BaTiH4 in R-3m
functional: optB88-vdW
average volume per atom: 11.8 Å³ per atom

calcium indium vanadium fluoride CaInVF6 in P312, trigonal, +2% strain along [0001], no Poisson relaxation
functional: PET-OMat-S (machine-learned potential)
strain-induced change in total energy: 0.531 meV/atom
uniaxial stress (tension positive): 0.452 GPa